Calculated properties

Sc4RhNi2Zn (R-3m), Ru substituting for Rh, 1 in 4 by r2SCAN+rVV10 => density of states within about 0.4 eV of the Fermi level 0.592 states/eV per atom
martensitic SnCo2Nb, neutral Nb vacancy (V_Nb) (14-fold site), 32-atom supercell by TM => density of states within about 0.4 eV of the Fermi level 0.497 states/eV per atom, spin polarisation near the Fermi level -14.06 %, net spin moment of the cell 16.07 μB, largest spin moment on one atom 1.183 μB
tetragonal CoRh5Mg2B2 (P4/mbm, No. 127) by GGA-PBEsol => density of states within about 0.4 eV of the Fermi level 0.565 states/eV per atom, spin polarisation near the Fermi level -34.55 %, largest spin moment on one atom 2.032 μB
trigonal Ga2TaTi3N2 (P3m1, No. 156) by GGA-PBEsol => density of states within about 0.4 eV of the Fermi level 0.442 states/eV per atom
cubic Zn2PdHf (F-43m, No. 216) by r²SCAN => density of states within about 0.4 eV of the Fermi level 0.381 states/eV per atom
HfZrV4 (F-43m), Ta substituting for Hf, 1 in 4 by GGA-PBEsol => density of states within about 0.4 eV of the Fermi level 1.768 states/eV per atom
cubic Zn2CuPd (Fm-3m, No. 225), neutral antisite Pd on the Zn sublattice (Pd_Zn), 32-atom supercell by GGA-PBEsol => density of states within about 0.4 eV of the Fermi level 0.336 states/eV per atom
tetragonal PdRh2MgB (P4/mmm, No. 123), neutral antisite Rh on the Mg sublattice (Rh_Mg), 30-atom supercell by HSE03 => density of states within about 0.4 eV of the Fermi level 0.545 states/eV per atom
HfZr3Sb2As2 (P3m1), Bi substituting for As (next to 6 Zr), 1 in 8 by HSE => density of states within about 0.4 eV of the Fermi level 0.265 states/eV per atom
monoclinic Cu3Zr (C2/m, No. 12), neutral antisite Cu on the Zr sublattice (Cu_Zr) (16-fold site), 36-atom supercell by HSE => density of states within about 0.4 eV of the Fermi level 0.610 states/eV per atom
famatinite Cu3SbS4 (I-42m) by GGA-PBEsol => density of states within about 0.4 eV of the Fermi level 0.339 states/eV per atom
SrPtSn3 (Fmm2) by BEEF-vdW => density of states within about 0.4 eV of the Fermi level 0.364 states/eV per atom
(1 0 0) orthorhombic CrCoAs2 surface (Pmn2_1, No. 31), 3.5 Å thick film by r2SCAN+rVV10 => density of states within about 0.4 eV of the Fermi level 0.527 states/eV per atom, spin polarisation near the Fermi level -19.31 %, largest spin moment on one atom 2.888 μB
CaYSn2 (P4/mmm) by r²SCAN => density of states within about 0.4 eV of the Fermi level 0.544 states/eV per atom
orthorhombic Zr3Mg (Pmmn, No. 59), neutral Mg vacancy (V_Mg), 32-atom supercell by HISS => density of states within about 0.4 eV of the Fermi level 0.809 states/eV per atom
monoclinic VTi3Si8 (C2, No. 5), Ga-on-Si substitution (Ga_Si) (site 5 of 6), 1/24 substitution by HISS => density of states within about 0.4 eV of the Fermi level 0.198 states/eV per atom
4Hb-TaSe2 (P63/mmc) by HSE06+D3(BJ) => density of states within about 0.4 eV of the Fermi level 0.429 states/eV per atom
orthorhombic NbZrB2 (Amm2, No. 38), neutral antisite Nb on the Zr sublattice (Nb_Zr), 28-atom supercell by r2SCAN+D3(BJ)-ATM => density of states within about 0.4 eV of the Fermi level 0.340 states/eV per atom
NbW2Ta (Immm) by DFT-LDA => density of states within about 0.4 eV of the Fermi level 0.750 states/eV per atom
hexagonal InTi4N2S (P-6m2, No. 187) by optB86b-vdW => density of states within about 0.4 eV of the Fermi level 0.507 states/eV per atom
trigonal Ga2Au2Co (P3m1, No. 156) by r²SCAN => density of states within about 0.4 eV of the Fermi level 0.444 states/eV per atom, spin polarisation near the Fermi level -30.98 %, largest spin moment on one atom 1.760 μB
A15 Ti3Sb, Ga-on-Sb substitution (Ga_Sb), doped with 25% gallium by r²SCAN => density of states within about 0.4 eV of the Fermi level 1.378 states/eV per atom
monoclinic NiPt2Co (Cm, No. 8) by r²SCAN => density of states within about 0.4 eV of the Fermi level 0.893 states/eV per atom, spin polarisation near the Fermi level -61.82 %, largest spin moment on one atom 2.213 μB
cubic Ir12VSc3 (Im-3m, No. 229) by r²SCAN => density of states within about 0.4 eV of the Fermi level 0.843 states/eV per atom, energy of mixing from VIr3 and ScIr3 in the Pm-3m structure -5.855 meV/atom
rhombohedral Co9MoWTa (R3m, No. 160) by BEEF-vdW => density of states within about 0.4 eV of the Fermi level 0.989 states/eV per atom
hexagonal MoNb2TaS8 (P-6m2, No. 187), Sb-on-Ta substitution (Sb_Ta), 1/4 substitution by MS-PBEl => density of states within about 0.4 eV of the Fermi level 0.322 states/eV per atom, spin polarisation near the Fermi level -29.60 %, largest spin moment on one atom 0.564 μB
W2MoSiC4 (P3m1) by DFT-LDA => density of states within about 0.4 eV of the Fermi level 0.520 states/eV per atom
monoclinic Al7Rh2Ru5 (P2/m, No. 10) by r2SCAN+SOC => density of states within about 0.4 eV of the Fermi level 0.566 states/eV per atom
Fe3Ni5 (Cmmm) by WC => density of states within about 0.4 eV of the Fermi level 0.839 states/eV per atom, spin polarisation near the Fermi level -51.79 %, largest spin moment on one atom 2.740 μB
triclinic PtCoSe4 (P1, No. 1) by HSE => density of states within about 0.4 eV of the Fermi level 0.261 states/eV per atom
trigonal AuPdV2S4 (P-3m1, No. 164), Ta-on-vanadium substitution (Ta_V), 1/8 substitution by GGA-PBEsol => density of states within about 0.4 eV of the Fermi level 0.385 states/eV per atom
hexagonal Zn3Ni2Zr (P6/mmm, No. 191), neutral antisite Ni on the Zn sublattice (Ni_Zn), 36-atom supercell by HSE => density of states within about 0.4 eV of the Fermi level 0.461 states/eV per atom